Simulation summary

r2SCAN gives a (110)-oriented tetragonal CrTiZrN3 surface (#107) (film thickness 4.3 Å) a mean nearest-neighbor separation of 2.047 Å, a slab thickness d between the centres of the outermost atoms of 2.318 Å and a minimum interatomic distance of 1.985 Å.
r2SCAN gives the (10-10) surface of Ta2NbP3 (R32) (6.6 Å film) a mean nearest-neighbor separation of 2.466 Å, a slab thickness d between the centres of the outermost atoms of 5.324 Å and a minimum interatomic distance of 2.437 Å.
PBEsol predicts that a (10-10)-oriented trigonal Rb2PuCl6 surface (#164) (film thickness 12.5 Å) has a mean nearest-neighbor separation of 2.752 Å, a slab thickness d between the centres of the outermost atoms of 10.45 Å and a minimum interatomic distance of 2.540 Å.
r2SCAN gives the (100) surface of BaMgAu2Zn (I-4m2) (6.5 Å film) a mean nearest-neighbor separation of 2.815 Å, a slab thickness d between the centres of the outermost atoms of 4.282 Å and a minimum interatomic distance of 2.658 Å.
HSE06 predicts that the (100) surface of HfGeO4 (P4/nbm) (5.1 Å film) has a mean nearest-neighbor separation of 1.830 Å, a slab thickness d between the centres of the outermost atoms of 4.298 Å and a minimum interatomic distance of 1.775 Å.
r2SCAN gives the (11-20) surface of TiPt3Si6 (P3m1) (3.8 Å film) a mean nearest-neighbor separation of 2.371 Å, a slab thickness d between the centres of the outermost atoms of 2.449 Å and a minimum interatomic distance of 2.325 Å.
r2SCAN predicts that a (100)-oriented tetragonal NbGeAs surface (#129) (film thickness 10.7 Å) has a mean nearest-neighbor separation of 2.625 Å, a slab thickness d between the centres of the outermost atoms of 9.268 Å and a minimum interatomic distance of 2.566 Å.
r2SCAN predicts that a (11-20)-oriented trigonal Ta2NbSiC4 surface (#156) (film thickness 6.6 Å) has a mean nearest-neighbor separation of 1.947 Å, a slab thickness d between the centres of the outermost atoms of 5.168 Å and a minimum interatomic distance of 1.796 Å.